First-principles data

Calculations on TiMoS4 (No. 187) (+2% biaxial strain in the (0001) plane, other dimensions held) with r2SCAN+D3(BJ) yield a mean distance to the nearest neighbour of 2.432 Å, a shortest distance from Mo to its first shell of neighbours of 2.435 Å and a longest distance from Mo to its first shell of neighbours of 2.435 Å.